At the rev-vdW-DF2 level, H2Se on bare C54-phase TiSi2(001) (coverage 0.64 per nm², reacted: split into SeH (on Si and Ti) and H (on Si and Ti), 1 Se-H bond opened) (remark: not checked against measurements; the thin slab distorts; the surface is metastable, as it has a lower form; other products may be lower) shows an energy of reactive adsorption from the gas phase, negative for exothermic adsorption of -1.91 eV.
According to r2SCAN-D4/SMD//B3LYP-D4, the aqueous cleavage of the Si-O bond of Si(CH3)2(OH)-OSiH3 (a cluster model of a low-k organosilicate) by H3PO4 with H3O⁺ (3 further explicit waters, etchant at 1 mol/L, its parts already together, direct path with no adduct) (remark: this method missed its lab check) has a Δ‡G at 25 °C (greatest increase from the reactants or any preceding local minimum) of 85.5 kJ mol⁻¹ and a log10 k (Eyring, per bond, k in s⁻¹, 25 °C, 1 M preassociated etchant) of -2.2.
At the PBEsol on HSE06 geometries level, gold at a substitutional site next to vanadium at an interstitial site in diamond cubic silicon (charge 0, spin 1, about C3v symmetry, nucleus: Si with 4 Si at 2.32 to 2.42 Å and 1 V at 2.51 Å, 2.51 Å from the atom with the most spin, mean of 3 alike) shows a net spin within the atom's Voronoi cell of 0.060 electrons.
According to transition-state theory on HSE06-D3(BJ)//r2SCAN+rVV10, the reaction O-Ta(NtBu)(NEtMe)2* + H2O → O-Ta(NtBu)(NEtMe)(OH)* + HNEtMe (co-reactant's ligand exchange; following O-H* + Ta(NtBu)(NEtMe)3 → O-Ta(NtBu)(NEtMe)2* + HNEtMe; the grafted Ta is bonded to one O of the surface) on OH-terminated α-cristobalite SiO2(101) with 4.9 OH nm⁻² as single silanols (periodic cell with a 1.63 nm² cross section) (remark: r2SCAN+rVV10 missed its lab check on barriers; a higher saddle may lie on the way; a lower path may exist; the products lie above the transition state; the reference surface relaxed to a lower form) has a log10(k/s⁻¹) from the adsorbed state at 300 °C of 6.8 and a log10(k/s⁻¹) from the adsorbed state at 400 °C of 7.5.
At the rev-vdW-DF2 level, an ordered monolayer of the amine C8H19N (R-NH2 → RNH2*, R = octyl) on bare RuO2(110) surface (5.1 molecules/nm², 2 per cell) (remark: this kind of calculation missed its lab check; r2SCAN+rVV10's magnetism here may be an artefact; such changes were mostly too negative; without spin, though the layer may be magnetic) shows a work function change upon coating of -2.83 eV.
At the r2SCAN+rVV10//rev-vdW-DF2 level, the elementary step SiH2Cl2* → SiHCl2* + H* on δ-phase Ni2Si(100) in the b < a < c axis setting (Ni termination) with Si pre-adsorbed at 13.4 per nm² (simulation cell of 1.05 nm² in the surface plane) (remark: the same calculation in rev-vdW-DF2 missed its lab check on clean surfaces' barriers; the surface itself rearranges) shows a barrier height from the adsorbed reactant to the transition state of 0.42 eV, a reverse activation energy relative to the separately adsorbed products of 2.27 eV and an apparent activation energy relative to the gas-phase reactant of -0.02 eV.
At the r2SCAN level, the silicon–vacancy complex (Si_Hf–Vac_O) in monoclinic hafnia [P2_1/c, #14] (O site surrounded by 3 Hf atoms averaging 2.08 Å away, m_tot(q = -2) = 0 μB, m_tot(q = -3) = 1 μB, q = -2 not in its ground-state configuration) (remark: it has rearranged away from the named sites; one charge is never the lowest (negative U); the host also self-traps holes; from an extrapolated curve; such barriers missed their lab check, and real ones can be far lower) shows a Marcus hole-capture barrier, q = -3 of 1.54 eV.
At the r2SCAN on PBEsol geometries level, amorphous Ru60W15C25 (melt-quenched) (remark: some light atoms bonded to each other; a learned potential made the glass) shows a rough relative contribution of ruthenium to the PDOS at the Fermi level of 85 %, a rough relative contribution of tungsten to the PDOS at the Fermi level of 13 % and a rough relative contribution of carbon to the PDOS at the Fermi level of 3 %.
According to r2SCAN, an In atom (bonded to 4 O; to 5 O without the defect; 2.19 Å from the defect) at an O vacancy with one H 3.8 Å away (charge -1; as H on metal; the missing O was bonded to 3 In; the metals nearest to the vacant site are In at 1.8 Å, In at 1.9 Å, In at 2.2 Å, In at 3.5 Å and In at 3.5 Å) in amorphous In2O3 (remark: not checked against measurements; a learned potential made the glass; it may ionize in a larger cell; metals trap two of the electrons, and in HSE06 such forms are almost never as stable as charge +1; without the cell's charged background, about 0.2 eV higher per unit of positive charge; with the core hole its sign may differ) has a ΔEB(In 1s, initial state) with respect to the pristine-film In average of 0.26 eV and an In 1s binding energy shift without final-state effects, relative to the same atom in the absence of the defect of -0.02 eV.
According to r2SCAN, cleavage through a sheet of Cr on Mo sites in the (100) plane of Mo [Im-3m] (2.52 Cr per nm² or 1 per 4 primitive cells of the plane, neutral cell, cut between atomic planes 1.58 Å apart, with Cr in the crystal before cleaving) (remark: r2SCAN probably overstates the clean faces' magnetism) has a QTAIM atomic charge q(Cr) of 0.25 e, a closest Cr-Mo contact of 2.714 Å, a Cr magnetic moment of 1.31 Bohr magnetons and an elongation along the sheet normal of -0.04 Å.
According to RPBE//r2SCAN+rVV10, a neutral Sb atom on N's site in clean AlN(0001)-2×2 with Al adatoms (1.00 nm² cell) (remark: r2SCAN+rVV10 missed its lab check; includes a rearrangement of the surface) has a segregation energy from the sixth atomic layer to the second atomic layer (negative if favourable) of -8.60 eV and a segregation energy from the sixth atomic layer to the fourth atomic layer (negative if favourable) of -1.12 eV.
At the HSE06 level, a silicon vacancy close to the Si(001)/Al2O3 interface (0.2 Å into the Si from interface 1, the upper (001) face of Si against Al2O3, at a site bonded to 2 O + 2 Si) (remark: one site in one model; one charge is only metastable; includes a wider rearrangement of the stack; the carrier is trapped on other atoms nearby; its rebonding leaves an atom further out short of a bond; not converged with the cell's size; this method missed its lab check; includes rebonding) shows a vertical transition level relative to the Si valence band maximum, q = -2 → -1 of 0.75 eV, a Franck-Condon relaxation energy in charge state -1 after the vertical transition from -2 of 0.71 eV and a configuration-coordinate difference ΔQ between the -1 and -2 charge states of 27.4 amu^½ Å.
At the harmonic transition-state theory on rev-vdW-DF2 level, the reaction WOF4* → WF4* + O* on Si-terminated tetragonal WSi2(112) precovered with 14.5 Si per nm² (1.24 nm² cell) (remark: this method missed its lab check on clean surfaces' barriers; the search may have missed a lower arrangement of the layer; only an estimate, as no saddle converged; may be too fast, as any rise to the separated fragments isn't counted) shows a base-10 logarithm of the reactive sticking coefficient at 300 °C of -2.8.
According to HSE06+D3(BJ)//r2SCAN+rVV10, Bi6 cluster adsorbed on monolayer WS2 (unreacted with the surface) (remark: the same calculation in r2SCAN+rVV10 missed its lab check; the program warned about an electronic state) has an E(heaped or upright) − E(flat-lying) of -1.97 eV.
At the r2SCAN+rVV10 level, rock-salt AlN co-doped with 4.17 at.% Ca and 4.17 at.% Ge (cation basis) (fully relaxed, single Al44Ca2Ge2N48 SQS) (remark: this method missed its lab check) shows a total energy relative to the wurtzite structure of 351.7 meV per formula unit.
At the DLPNO-CCSD(T)/CBS//B3LYP-D4 plus ωB97M-V/SMD solvation level, aqueous Si–N bond cleavage in Si(OH)3-NH2 (Si3N4 cluster model) by H2O with the assistance of H3PO4 (1 M etchant, 3 more waters treated explicitly, associative channel) (remark: this method missed its lab check; the change with temperature is unreliable; another of the molecules may react from a side branch more easily; ωB97M-V's Si-N barriers are far below those from measured etch rates) shows a decadic logarithm of the Eyring–Polanyi rate per bond in s⁻¹ at 80 °C with etchant at 1 mol dm⁻³ of 6.9.
According to r2SCAN, heavily doped GaSb (F-43m) with 1.56% substitution of Ga by Mg ([Mg] = 2.7×10²⁰ cm⁻³) (periodic doping, neutral charge state, lattice vectors held at pristine r2SCAN+rVV10 values, SOC off) (remark: not checked against measurements) has a valence band maximum minus Fermi energy for the pristine crystal with an equal number of holes in the rigid-band picture of 0.163 eV and an electronic density of states at EF from the undoped band structure, held rigid with the same number of valence band holes of 2.6e+21 per eV per cm³.
At the HISS level, missing O atom with 2 H atoms added, near the boundary of monoclinic HfO2(001) on amorphous SiO2 (distance from interface 1 into the amorphous SiO2: 6.2 Å) (remark: one site in one model; includes a wider rearrangement of the stack; the passivant doesn't stay bonded at the defect; an unsure charge correction; not checked against measurements) shows a binding energy (positive if bound) relative to 2 free H atoms (Fermi level at the VBM of monoclinic HfO2) of 11.22 eV and a binding energy (positive if bound) relative to 2 free H atoms (Fermi level at mid-gap of monoclinic HfO2) of 4.70 eV.
At the PBE0-D3(BJ) on r2SCAN+rVV10 geometries level, the reaction Si-H + H2 → Si-H + H2 of one molecule with one Si-H bond in hydrogenated a-SiCN containing 21 atom % H (Si46N32C26H28 supercell) (local environment of one 1.47 Å bond selected for an energetically low transition state: target Si linked to 1 H, 2 N and 1 C, outgoing H to 1 Si) (remark: barely checked against measurements; the glass is a bond-switching model; this glass's gap and easiest reactions may be those of defects; probably about 0.2 eV too low, to judge by coupled cluster on molecules; the highest of 2 saddles; the H passes by way of another atom) shows a transition state energy ETS (referenced to the free gas and pristine glass) of 2.05 eV and an E_act with respect to the molecule's most favorable state next to the bond of 1.37 eV.
According to ωB97M-V//ωB97X-D3(BJ), the gas-phase dissociation Cu(hfac)2⁺ → Cu(hfac)⁺ + hfac (hfac: hexafluoroacetylacetonato) (remark: not checked against measurements; a ground state's spin is unsure) has a ΔE_diss(0 K) of 2.54 eV.
At the r2SCAN level, La on Ta's site in Ta [Im-3m] (remark: not checked against measurements) shows a solution energy of La relative to bulk La of 2.39 eV.
According to r2SCAN+rVV10 on r2SCAN geometries, one Sr interstitial in hydrogenated amorphous silicon carbide, a-SiC:H, at 42% H (in the 0 charge state, mean over the most stable site of each cell) (remark: not checked against measurements; the glass is a bond-switching model) has a solution energy relative to bulk Sr of -0.63 eV and an E_sol vs. isolated Sr atom of -2.61 eV.
At the binary-encounter-Bethe (BEB) theory on G0W0 levels//ωB97X-D3(BJ) level, gaseous YMeCl2 (name: dichloro(methyl)yttrium) (remark: not checked against measurements) shows a total electron ionization (EI) cross-section maximum of 15.1 Å² and an incident electron energy at maximum ionization cross section of 67 eV.
At the HSE06-D3(BJ)//r2SCAN+rVV10 level, the etch step (*NH)(*O)Si(OH)2 + H2O(g) → (*O)Si(OH)3 + *NH2 (H2O breaking the Si-N back bond, with a neighbouring group of the surface as the proton's relay; once the site has reacted with 1 H2O) on amorphous Si2N2O with 1.7 NH2, 3.4 OH and 3.4 NH per nm² (at the Si that starts bonded to O at 1.62, O at 1.63, O at 1.66 and N at 1.71 Å, whose 1.71 Å bond breaks, 1.18 nm² cell) (remark: not checked against measurements; one patch of a glass that a learned potential made; one site of one small amorphous model; the surface is metastable, as it has a lower form) shows a ΔE_ads prior to reaction (< 0 when bound) of -0.73 eV and a ΔE_rxn (separated reactants → product, best site found) of 0.82 eV.